DFT results

hexagonal La2O3 (P-3m1), interstitial H next to interstitial H, charge -1, spin 1/2, about C2 symmetry, nucleus: O with 4 La at 2.35 to 2.47 Å and 1 H at 2.46 Å, 2.46 Å from the atom with the most spin, mean of 2 alike / HSE (remark: this charge is never the stable one) / smallest-magnitude principal value of the ¹⁷O hyperfine tensor: -2.62 MHz / ¹⁷O principal hyperfine coupling constant (middle by magnitude): -2.73 MHz / largest-magnitude principal value of the ¹⁷O hyperfine tensor: -32.2 MHz / core-polarization contribution to the ¹⁷O isotropic hyperfine coupling constant: 8.43 MHz
dissociation of adsorbed C2H2 into adsorbed CHC and H on the N/Ti-terminated TiN(100) surface / r²SCAN+rVV10//rev-vdW-DF2 (remark: not checked against measurements) / reaction energy with each species adsorbed separately: 0.32 eV
adsorbate-free Ru(0001) surface, ordered monolayer of the carboxylic acid C7H6O2 (R-COOH → RCOO* + ½ H2, R = phenyl), molecular coverage 3.17 nm⁻², 1 per periodic cell / BEEF-vdW on rev-vdW-DF2 geometries (remark: this kind of calculation missed its lab check; such changes were mostly too negative) / work function change upon coating: -1.45 eV
the gas-phase dissociative electron attachment e⁻ + TaHF4 → TaF4 + H⁻ / CCSD(T)//ωB97X-D3(BJ) (remark: not checked against measurements) / 0 K thermochemical limit for the reaction: 2.21 eV